Simulation summary

AlFe3C [R-3m, rhombohedral], double counting: fixed, kelvin: 600
functional: PBEsol+DMFT at 600 K with a fixed double counting, paramagnetic
paramagnet's gap by DMFT: 0.0 eV
mass enhancement by DMFT: 2.3
electronic heat capacity coefficient γ by DMFT, per formula unit: 59.1 mJ/(mol K²)
paramagnet's largest lasting local moment along one axis by DMFT: 0.9 μB
largest instantaneous local moment along one axis by DMFT: 1.95 μB

Ti5GeSb2 [I4/mcm, tetragonal]
functional: PBEsol+DMFT at 600 K with a fixed double counting, paramagnetic
paramagnet's gap by DMFT: 0.0 eV
mass enhancement by DMFT: 1.2
electronic heat capacity coefficient γ by DMFT, per formula unit: 21.3 mJ/(mol K²)
largest instantaneous local moment along one axis by DMFT: 1.68 μB
paramagnet's largest lasting local moment along one axis by DMFT: 0.2 μB

Co4LuGe2 [P42/mnm, tetragonal], double counting: fixed, kelvin: 600
functional: PBEsol+DMFT at 600 K with a fixed double counting, paramagnetic
paramagnet's gap by DMFT: 0.0 eV
mass enhancement by DMFT: 1.7
electronic heat capacity coefficient γ by DMFT, per formula unit: 33.9 mJ/(mol K²)
paramagnet's largest lasting local moment along one axis by DMFT: 0.4 μB
largest instantaneous local moment along one axis by DMFT: 1.50 μB

FeCu4LiO8 [F-43m, cubic], double counting: following, kelvin: 600
functional: PBEsol+DMFT at 600 K, paramagnetic
paramagnet's gap by DMFT: 2.0 eV
paramagnet's largest lasting local moment along one axis by DMFT: 4.7 μB
largest instantaneous local moment along one axis by DMFT: 4.68 μB